DFT results

Calculations on Mg6S5Te in Cm, #8 with r²SCAN yield a mean distance from the Mg site to its 4 nearest neighbours of 2.513 Å. With r²SCAN, we obtain for ordered Mg0.25Hg0.75Te0.25Se0.75 in Cm, #8 a mean distance from the Mg site to its 4 nearest neighbours of 2.635 Å. With HSE06, we obtain for MgAg2SiS3Se in Cm, #8 a mean distance from the Mg site to its 4 nearest neighbours of 2.518 Å. Calculations on ordered Mg0.2Hg0.8S0.2Se0.2Te0.6 in Cm, #8 with r²SCAN yield a mean distance from the Mg site to its 4 nearest neighbours of 2.622 Å. Calculations on Mg3ZnSeTe3 in Cm with GGA-PBEsol yield a mean distance from the Mg site to its 4 nearest neighbours of 2.726 Å. Calculations on MgCu2SiSeTe3 in Cm, #8 with r²SCAN yield a mean distance from the Mg site to its 4 nearest neighbours of 2.757 Å.